According to LAK on r2SCAN geometries, an O atom (bonded to 2 In and 1 Ga; 2.75 Å from the defect) at interstitial H (charge +1; as a hydroxyl; nearest metals In at 2.6 Å, In at 2.6 Å, In at 2.8 Å, Ga at 3.3 Å and In at 3.3 Å) in a-InGaZnO$_4$ (remark: such values missed their lab check; a learned potential made the glass; the sign means little, as η is near 1) has a quadrupole coupling C_Q of ¹⁷O of -3.42 MHz.